DFT results

| Compound | Case | Functional | Remark | r(C-H) [Å] | C–C bond length [Å] | r(C-Al) [Å] | z − z(top heavy atom of the adsorbate-free surface) [Å] |
|---|---|---|---|---|---|---|---|
| amorphous SiO₂ with 4.1 OH groups/nm² | C atom (in C4H10Al; bonded to 2 H, C and Al; one of 2 alike) of reacted AlEt3 (split into C4H10Al (on O) and C2H5 (on Si)), areal coverage of 0.69 per square nanometer | r2SCAN+rVV10 | one small patch, and a learned potential made the glass; the surface is metastable, as it has a lower form; other products may be lower | 1.10 | 1.54 | 1.95 | 1.8 |